Formula  Symmetry  Case  Functional  Remark  Result
Ti2Si2MoC5  P3m1  hafnium-on-titanium substitution (Hf_{Ti}) (site 1 of 2), 1 in 8  GGA-PBEsol  -  density of states within about 0.4 eV of the Fermi energy 0.300 states/eV per atom
CrWMn2Rh12  I4/mmm  -  GGA-PBEsol  -  density of states within about 0.4 eV of the Fermi energy 0.929 states/eV per atom; spin polarization near the Fermi level 30.81 %; maximum local spin moment 3.101 μ_B; ΔH_mix relative to CrMnRh6 (P4/mmm) and WMnRh6 (P4/mmm) 2.952 meV atom⁻¹
MgY3N  Pm-3m  neutral nitrogen-site vacancy (V_{N}), 40-atom cell  vdW-DF3-opt2  -  density of states within about 0.4 eV of the Fermi energy 0.930 states/eV per atom
BaLaTe2  R3m  neutral La-on-Ba antisite, 28-atom cell  GGA-PBEsol  -  density of states within about 0.4 eV of the Fermi energy 0.566 states/eV per atom
Sc4RhPd2In  R-3m  -  EV93  -  density of states within about 0.4 eV of the Fermi energy 0.670 states/eV per atom
Mg7Sb  P-6m2  neutral magnesium-site vacancy (V_{Mg}) (site 3 of 3), 48-atom cell  r2SCAN+D3(BJ)  doubtful  density of states within about 0.4 eV of the Fermi energy 0.394 states/eV per atom
MnPt4PdAs  P4/mmm  neutral palladium-site vacancy (V_{Pd}), 28-atom cell  r2SCAN+rVV10  -  density of states within about 0.4 eV of the Fermi energy 0.360 states/eV per atom; spin polarization near the Fermi level 23.23 %; total spin moment ms of the cell 18.45 μ_B; maximum local spin moment 4.252 μ_B
Nb3Mo13  Pm-3m  neutral niobium-site vacancy (V_{Nb}), 32-atom cell  r²SCAN  -  density of states within about 0.4 eV of the Fermi energy 0.624 states/eV per atom